Crystal; Case; Functional; Remark; Result
amorphous GaZnO_x (Ga/Zn = 2/1); "O atom (neighbours Ga at 1.84 Å (which has 4 O), Ga at 1.87 Å (5 O), Zn at 2.08 Å (4 O), Zn at 2.17 Å (5 O); 2.47 Å from the defect) at an O vacancy (charge +2; the missing O was bonded to 3 Ga; nearest metals Ga at 2.4 Å, Ga at 2.5 Å, Ga at 2.6 Å, Ga at 2.8 Å and Zn at 3.0 Å), broadening of 1 eV, energy axis shifted so the ZnO peak matches experiment"; LAK with a full core hole on r²SCAN geometries; "such values missed their lab check; a learned potential made the glass; includes a lasting rearrangement of the glass"; "onset of the O K-edge absorption (where the cross-section reaches 0.25 Mb) 532.97 eV; centroid of the O K-edge absorption (over 528 to 548 eV) 538.87 eV; peak energy of the O K-edge absorption (1st of 2 peaks) 535.1 eV; peak energy of the O K-edge absorption (2nd of 2 peaks) 537.2 eV"
reduced-density amorphous InGaZnO4 (ρ = 5.53 g cm⁻³); O atom (of those within 4 Å) whose 1s level changes most at an O vacancy (charge +2); r²SCAN with a full core hole; "such values missed their lab check; a learned potential made the glass; some sites include a lasting rearrangement of the glass"; "onset of the O K-edge absorption (where the cross-section reaches 0.25 Mb, with 1 eV broadening, calibrated to ZnO's measured peak, mean over the 3 sites where it's bonded to 2 In, 1 Ga and 1 Zn) 531.49 eV; onset of the O K-edge absorption (where the cross-section reaches 0.25 Mb, with 1 eV broadening, calibrated to ZnO's measured peak, mean over the 4 sites where it's bonded to 1 In, 1 Ga and 1 Zn) 531.72 eV; onset of the O K-edge absorption (where the cross-section reaches 0.25 Mb, with 1 eV broadening, calibrated to ZnO's measured peak, mean over the 4 sites where it's bonded to 1 In, 1 Ga and 2 Zn) 532.00 eV; centroid of the O K-edge absorption (over 528 to 548 eV, with 1 eV broadening, calibrated to ZnO's measured peak, mean over 33 sites) 538.38 eV; centroid of the O K-edge absorption (over 528 to 548 eV, with 1 eV broadening, calibrated to ZnO's measured peak, lowest of 33 sites) 537.81 eV; centroid of the O K-edge absorption (over 528 to 548 eV, with 1 eV broadening, calibrated to ZnO's measured peak, highest of 33 sites) 539.15 eV"
amorphous GaZnO_x (Ga/Zn = 1/5); O atom (neighbours Ga at 1.81 Å (which has 4 O), Zn at 1.96 Å (4 O), Zn at 2.08 Å (5 O)), quenched configuration 6, free of defects, after an energy-lowering rearrangement, broadening width 1 eV, measured ZnO peak used as the energy calibration standard; r²SCAN with half a core hole; "such values missed their lab check; a learned potential made the glass"; "onset of the O K-edge absorption (where the cross-section reaches 0.25 Mb) 531.94 eV; centroid of the O K-edge absorption (over 528 to 548 eV) 538.64 eV; peak energy of the O K-edge absorption (1st of 2 peaks) 536.3 eV; peak energy of the O K-edge absorption (2nd of 2 peaks) 540.6 eV"
amorphous GaZnO_x (Ga/Zn = 1/1); O atom (neighbours Ga at 1.84 Å (which has 4 O), Zn at 1.90 Å (4 O), Zn at 1.94 Å (4 O)), quenched sample no. 8, free of defects, convolved with a 1 eV broadening function, energies calibrated on the observed peak of ZnO; r²SCAN with a full core hole; "such values missed their lab check; a learned potential made the glass"; "onset of the O K-edge absorption (where the cross-section reaches 0.25 Mb) 532.19 eV; centroid of the O K-edge absorption (over 528 to 548 eV) 538.55 eV; peak energy of the O K-edge absorption (1st of 2 peaks) 536.2 eV; peak energy of the O K-edge absorption (2nd of 2 peaks) 543.5 eV"
amorphous InZnO_x (In/Zn = 1/2); "O atom (of a hydroxyl; neighbours Zn at 2.04 Å (which has 4 O), In at 2.16 Å (6 O), Zn at 2.20 Å (5 O); H at 0.974 Å; 0.97 Å from the defect) at interstitial H (charge +1; as a hydroxyl; nearest metals Zn at 2.4 Å, Zn at 2.5 Å, Zn at 2.5 Å, In at 2.6 Å and Zn at 2.6 Å), broadening of 1 eV, energy axis shifted so the ZnO peak matches experiment"; r²SCAN with half a core hole; "such values missed their lab check; a learned potential made the glass"; "onset of the O K-edge absorption (where the cross-section reaches 0.25 Mb) 533.92 eV; centroid of the O K-edge absorption (over 528 to 548 eV) 540.00 eV; peak energy of the O K-edge absorption (1st of 2 peaks) 535.8 eV; peak energy of the O K-edge absorption (2nd of 2 peaks) 541.1 eV"
amorphous 2:1:2 indium-gallium-zinc oxide; O atom (neighbours Ga at 1.88 Å (which has 4 O), Ga at 1.90 Å (4 O), Zn at 2.04 Å (4 O), In at 2.29 Å (5 O)), quenched sample no. 5, free of defects, convolved with a 1 eV broadening function, energies calibrated on the observed peak of ZnO; r²SCAN with half a core hole; "such values missed their lab check; a learned potential made the glass"; "onset of the O K-edge absorption (where the cross-section reaches 0.25 Mb) 532.79 eV; centroid of the O K-edge absorption (over 528 to 548 eV) 539.25 eV; peak energy of the O K-edge absorption (1st of 2 peaks) 535.6 eV; peak energy of the O K-edge absorption (2nd of 2 peaks) 539.1 eV"
amorphous 1:1:4 indium-gallium-zinc oxide; "O atom (neighbours Ga at 1.90 Å (which has 4 O), Ga at 1.91 Å (4 O), Zn at 1.95 Å (4 O), Zn at 2.27 Å (4 O); 1.59 Å from the defect) at an O vacancy (charge +2; the missing O was bonded to 1 In, 1 Ga and 2 Zn; nearest metals Zn at 2.1 Å, Zn at 2.3 Å, Ga at 2.3 Å, In at 2.6 Å and Ga at 2.9 Å), broadening of 1 eV, energy axis shifted so the ZnO peak matches experiment"; r²SCAN with a full core hole; "such values missed their lab check; a learned potential made the glass"; "onset of the O K-edge absorption (where the cross-section reaches 0.25 Mb) 532.95 eV; centroid of the O K-edge absorption (over 528 to 548 eV) 538.64 eV; peak energy of the O K-edge absorption (1st of 2 peaks) 536.2 eV; peak energy of the O K-edge absorption (2nd of 2 peaks) 545.0 eV"
amorphous 1:2:1 indium-gallium-zinc oxide; O atom (neighbours Ga at 1.85 Å (which has 4 O), Zn at 1.96 Å (4 O), In at 2.21 Å (6 O)), quenched sample no. 7, free of defects, convolved with a 1 eV broadening function, energies calibrated on the observed peak of ZnO; r²SCAN with half a core hole; "such values missed their lab check; a learned potential made the glass"; "onset of the O K-edge absorption (where the cross-section reaches 0.25 Mb) 532.16 eV; centroid of the O K-edge absorption (over 528 to 548 eV) 538.44 eV; peak energy of the O K-edge absorption (1st of 2 peaks) 534.6 eV; peak energy of the O K-edge absorption (2nd of 2 peaks) 537.0 eV"
amorphous In-Zn oxide (In:Zn = 5:1); "O atom (neighbours In at 2.10 Å (which has 5 O), In at 2.14 Å (5 O), In at 2.19 Å (5 O); 3.18 Å from the defect) at an O vacancy (charge +2; the missing O was bonded to 3 In; nearest metals In at 2.3 Å, In at 2.5 Å, In at 3.2 Å, In at 3.6 Å and In at 3.7 Å), 1 eV broadening, energy scale calibrated to ZnO's measured peak"; r²SCAN with a full core hole; "such values missed their lab check; a learned potential made the glass; includes a lasting rearrangement of the glass"; "onset of the O K-edge absorption (where the cross-section reaches 0.25 Mb) 530.87 eV; centroid of the O K-edge absorption (over 528 to 548 eV) 538.09 eV; peak energy of the O K-edge absorption (1st of 5 peaks) 532.0 eV; peak energy of the O K-edge absorption (2nd of 5 peaks) 533.6 eV; peak energy of the O K-edge absorption (3rd of 5 peaks) 535.1 eV; peak energy of the O K-edge absorption (4th of 5 peaks) 537.0 eV"
amorphous 3:2:1 indium-gallium-zinc oxide; O atom (of those within 4 Å) whose 1s level changes most at an O vacancy (charge 0); r²SCAN with a full core hole; "such values missed their lab check; a learned potential made the glass; some sites may ionize in a larger cell; some sites aren't minima in HSE06; some sites include a lasting rearrangement of the glass"; "onset of the O K-edge absorption (where the cross-section reaches 0.25 Mb, with 1 eV broadening, calibrated to ZnO's measured peak, mean over the 7 sites where it's bonded to 1 In, 1 Ga and 1 Zn) 531.69 eV; centroid of the O K-edge absorption (over 528 to 548 eV, with 1 eV broadening, calibrated to ZnO's measured peak, mean over 32 sites) 538.48 eV; centroid of the O K-edge absorption (over 528 to 548 eV, with 1 eV broadening, calibrated to ZnO's measured peak, lowest of 32 sites) 537.82 eV; centroid of the O K-edge absorption (over 528 to 548 eV, with 1 eV broadening, calibrated to ZnO's measured peak, highest of 32 sites) 539.23 eV; scatter (1σ) of the centroid of the O K-edge absorption (over 32 sites) 0.34 eV; centroid of the O K-edge absorption (over 528 to 548 eV, with 1 eV broadening, calibrated to ZnO's measured peak, mean over the 7 sites where it's bonded to 2 In and 1 Ga) 538.40 eV"
amorphous GaZnO_x (Ga/Zn = 1/2); "O atom (neighbours Zn at 1.95 Å (which has 4 O), Zn at 1.95 Å (4 O), Zn at 1.99 Å (3 O), Zn at 2.06 Å (4 O); 2.98 Å from the defect) at an O vacancy (charge 0; the missing O was bonded to 1 Ga and 2 Zn; nearest metals Zn at 1.3 Å, Ga at 1.6 Å, Zn at 1.7 Å, Zn at 3.4 Å and Ga at 3.5 Å), broadening of 1 eV, energy axis shifted so the ZnO peak matches experiment"; r²SCAN with half a core hole; "such values missed their lab check; a learned potential made the glass"; "onset of the O K-edge absorption (where the cross-section reaches 0.25 Mb) 531.65 eV; centroid of the O K-edge absorption (over 528 to 548 eV) 539.08 eV; peak energy of the O K-edge absorption (1st of 4 peaks) 535.3 eV; peak energy of the O K-edge absorption (2nd of 4 peaks) 536.9 eV; peak energy of the O K-edge absorption (3rd of 4 peaks) 540.1 eV; peak energy of the O K-edge absorption (4th of 4 peaks) 542.4 eV"
amorphous GaZnO_x (Ga/Zn = 5/1); "O atom (neighbours Ga at 1.84 Å (which has 4 O), Ga at 2.01 Å (4 O), Zn at 2.05 Å (5 O), Ga at 2.23 Å (5 O); 2.58 Å from the defect) at an O vacancy (charge +2; the missing O was bonded to 3 Ga; nearest metals Ga at 2.1 Å, Ga at 2.6 Å, Ga at 2.7 Å, Ga at 2.9 Å and Ga at 3.8 Å), broadening of 1 eV, energy axis shifted so the ZnO peak matches experiment"; LAK with a full core hole on r²SCAN geometries; "such values missed their lab check; a learned potential made the glass; includes a lasting rearrangement of the glass"; "onset of the O K-edge absorption (where the cross-section reaches 0.25 Mb) 532.09 eV; centroid of the O K-edge absorption (over 528 to 548 eV) 538.56 eV; peak energy of the O K-edge absorption (1st of 2 peaks) 534.6 eV; peak energy of the O K-edge absorption (2nd of 2 peaks) 537.6 eV"
In2O3 (amorphous); O atom (neighbours In at 2.20 Å (which has 6 O), In at 2.21 Å (6 O), In at 2.23 Å (6 O), In at 2.31 Å (6 O)), quenched sample no. 6, free of defects, convolved with a 1 eV broadening function, energies calibrated on the observed peak of ZnO; r²SCAN with a full core hole; "such values missed their lab check; a learned potential made the glass"; "onset of the O K-edge absorption (where the cross-section reaches 0.25 Mb) 531.38 eV; centroid of the O K-edge absorption (over 528 to 548 eV) 538.11 eV; peak energy of the O K-edge absorption (1st of 3 peaks) 533.7 eV; peak energy of the O K-edge absorption (2nd of 3 peaks) 538.4 eV; peak energy of the O K-edge absorption (3rd of 3 peaks) 544.6 eV"
amorphous InZnO_x (In/Zn = 1/5); O atom (neighbours Zn at 1.95 Å (which has 4 O), Zn at 1.96 Å (4 O), Zn at 1.96 Å (4 O), Zn at 2.01 Å (4 O)), quenched sample no. 4, free of defects, convolved with a 1 eV broadening function, energies calibrated on the observed peak of ZnO; LAK with a full core hole on r²SCAN geometries; "such values missed their lab check; a learned potential made the glass"; "onset of the O K-edge absorption (where the cross-section reaches 0.25 Mb) 532.09 eV; centroid of the O K-edge absorption (over 528 to 548 eV) 538.54 eV; peak energy of the O K-edge absorption (1st of 3 peaks) 535.3 eV; peak energy of the O K-edge absorption (2nd of 3 peaks) 543.1 eV; peak energy of the O K-edge absorption (3rd of 3 peaks) 546.4 eV"
amorphous 4:1:1 indium-gallium-zinc oxide; O atom (neighbours In at 2.23 Å (which has 6 O), In at 2.23 Å (6 O), In at 2.23 Å (6 O)), quenched sample no. 7, free of defects, convolved with a 1 eV broadening function, energies calibrated on the observed peak of ZnO; LAK with a full core hole on r²SCAN geometries; "such values missed their lab check; a learned potential made the glass"; "onset of the O K-edge absorption (where the cross-section reaches 0.25 Mb) 530.85 eV; centroid of the O K-edge absorption (over 528 to 548 eV) 537.65 eV; peak energy of the O K-edge absorption (1st of 3 peaks) 532.8 eV; peak energy of the O K-edge absorption (2nd of 3 peaks) 535.4 eV; peak energy of the O K-edge absorption (3rd of 3 peaks) 539.5 eV"
amorphous InGaO_x (In/Ga = 3/1); "O atom (neighbours Ga at 1.87 Å (which has 5 O), Ga at 1.92 Å (4 O), In at 2.33 Å (6 O), In at 2.45 Å (6 O); 1.84 Å from the defect) at an O vacancy (charge +2; the missing O was bonded to 3 In and 1 Ga; nearest metals In at 2.1 Å, Ga at 2.4 Å, In at 2.5 Å, In at 2.7 Å and Ga at 3.3 Å), broadening of 1 eV, energy axis shifted so the ZnO peak matches experiment"; r²SCAN with half a core hole; "such values missed their lab check; a learned potential made the glass"; "onset of the O K-edge absorption (where the cross-section reaches 0.25 Mb) 531.98 eV; centroid of the O K-edge absorption (over 528 to 548 eV) 538.99 eV; peak energy of the O K-edge absorption (1st of 3 peaks) 534.1 eV; peak energy of the O K-edge absorption (2nd of 3 peaks) 538.9 eV; peak energy of the O K-edge absorption (3rd of 3 peaks) 542.6 eV"